(1 1 0)-oriented MgVO3 surface (Cmcm), d_slab = 4.7 Å | N12-SX | calculated band gap: 3.44 eV
K2TlBr3 (Immm), (001) surface, 13.9 Å film | r2SCAN | calculated band gap: 3.96 eV
SrI2 (strontium iodide) (Pbca) | PBEsol | calculated band gap: 3.88 eV
K2SnBr4 (C2/m) | LDA | calculated band gap: 2.32 eV